First-principles data

Calculations on a 2D sheet of H2CdO2 with PBE0@PBE yield a computed width of the largest electronic gap close to E_F of 4.666 eV and a computed energy separation between the highest filled and lowest empty states of 4.666 eV.